Ge5Si9 in Cm, +1.2% shear strain between [001] and [010] / GFN1-xTB (tight binding) (remark: doubtful) / conduction-band effective mass: 0.35 mₑ
rhombohedral ordered Mg0.4Cd0.6Te in R3m, #160, +1% uniaxial strain along [0001] / r²SCAN / conduction-band effective mass: 0.13 mₑ